Calculated properties

Calculations on SiSF2 (space group Pnna, no. 52) with HSE06 yield a calculated min. direct gap of 5.33 eV and a bandgap calculated with spin–orbit coupling (SOC) of 5.33 eV.
Calculations on ZrAgZn (space group P6_3/mmc, no. 194) with r²SCAN yield an E_f of -0.19 eV atom⁻¹.
With HSE06, we obtain for Sr2Pt2O7 (space group Fd-3m) a largest absolute integrated magnetization in any O atomic sphere of 0.44 μB and a largest absolute integrated magnetization in any Pt atomic sphere of 0.29 μB.
Calculations on BiMnPaO6 (space group P312, no. 149) with r2SCAN+U yield a magnetic moment per atom of 0.00 Bohr magnetons per atom.
Calculations on CaLaPd5As2 (space group P4/mmm, no. 123) with r²SCAN yield an optical reflectivity R at 450 nm of 48 %, an optical reflectivity R at 550 nm of 53 %, an optical reflectivity R at 633 nm of 54 % and an optical reflectivity R at 650 nm of 55 %.
With r²SCAN, we obtain for SrRuZnP (space group P4/nmm, no. 129) an E_f of -0.67 eV atom⁻¹.
Calculations on Ti2Ir2Au (space group P4/mbm, no. 127) with r²SCAN yield a DOS at the Fermi level of 0.51 per eV per atom.
Calculations on SrPbTeO6 (space group P-31c, no. 163) with r²SCAN yield a number of 6s electrons per lead atom in filled states of 0.9, an occupied Pb 6s band centre relative to the VBM of -6.66 eV, a number of 6p electrons per lead atom in filled states of 0.9, an occupied Pb 6p band centre relative to the VBM of -3.19 eV, a number of 5s electrons per tellurium atom in filled states of 0.7 and an occupied Te 5s band centre relative to the VBM of -8.95 eV.
Calculations on YGeS (space group I4/mmm) with r²SCAN yield a compression modulus of 86 GPa.
With r2SCAN+rVV10, we obtain for NpH2Br8 (space group C2/m) a hull distance of 46 meV atom⁻¹, a crystal binding energy relative to isolated atoms of 2.73 eV atom⁻¹, a density ρ of 4.43 g cm⁻³ and an E_form (SOC) of -0.797 eV atom⁻¹.
With r²SCAN, we obtain for Ti5Si2P2 (space group Cmce, no. 64) an optical reflectivity R at 450 nm of 43 %, an optical reflectivity R at 550 nm of 44 %, an optical reflectivity R at 633 nm of 47 % and an optical reflectivity R at 650 nm of 48 %.
Calculations on Ti8Bi2Te (space group C2/m, no. 12) with r²SCAN yield a C46 of 11.8 GPa.